Computed values

Formula, Symmetry, Method, Formation energy [eV atom⁻¹]
Br8FeLi6, I4/mmm, r²SCAN+U, -1.56